We ran r2SCAN+rVV10 on one CO2 molecule in non-crystalline SiO2 (energetically preferred site in one glass model, centered 2.8 Å from the nearest atom of the unperturbed network, closest approach C–O at 2.84 Å, guest at rest) (remark: a learned potential made the glass) and found that its net charge of the molecule from Bader analysis is -0.01 e, its longest intramolecular bond length is 1.170 Å, its maximum atomic displacement of the glass is 0.08 Å and its ΔE_strain of the amorphous host is 0.02 eV.